DFT results

Within hybrid DFT (HSE06), an O vacancy near the interface of SiO2 deposited on the polar faces of Al0.25Ga0.75N (amorphous SiO2 on Al0.25Ga0.75N(0001) (metal polarity), interface 1, 1.4 Å into the SiO2, site with 1 bonds to Ga and 2 to Si) (remark: one site in one model; one charge is only metastable; includes a wider rearrangement of the stack; not converged with the cell's size; this method missed its lab check) is found to have a vertical trap level above E_V of Al0.25Ga0.75N, charge state -1 → 0 of 2.51 eV, an E_rel (q: -1 → 0, after the vertical transition) of 1.25 eV and an offset ΔQ of the potential energy minima in the configuration coordinate diagram, 0/-1 of 4.3 amu^½ Å.